DFT results

At the DD-RSH-CAM level, a substitutional Se impurity at the O site (Se_O) in alpha-quartz germanium(IV) oxide in P3121 (remark: this charge state isn't settled) shows a closest selenium–oxygen distance, charge state +4 of 1.72 Å, a Se off-site displacement, q = +4 of 1.12 Å, a closest selenium–oxygen distance, charge state +3 of 1.69 Å, a Se off-site displacement, q = +3 of 1.19 Å, a closest selenium–oxygen distance, charge state +2 of 1.86 Å and a Se off-site displacement, q = +2 of 1.26 Å.